Compound & Space group & Functional & CBM effective mass [m0] \\
\hline
Zn6S5Te & C2 & DFT (PBEsol) & 0.15 \\